Mn2SeTe [P3m1] by DFT-PBE (remark: not the ground state) → lowest ω_opt(Γ) (< 0 if imaginary) 44.40 1/cm
Ta₂WAl₉ [Fmmm] by DFT-PBEsol → V/N 15.5 Å³/atom
Ti₃Co₃Ge₂Si [P6̄], ε_biax = +1.5% in the (101̄0) plane by DFT-PBE → electronic density of states near the Fermi level (within about 0.2 eV) 0.767 states/eV per atom, spin polarization near the Fermi level 5.75 %, highest spin moment of any atom 0.147 μB, E_strain 4.867 meV/atom, mean in-plane stress (negative in compression) 4.317 GPa
Mg2SSe [P4/mmm], +0.75% uniaxial strain along [110] by DFT-r2SCAN (remark: without LO-TO splitting) → ω_max(Γ) 263 1/cm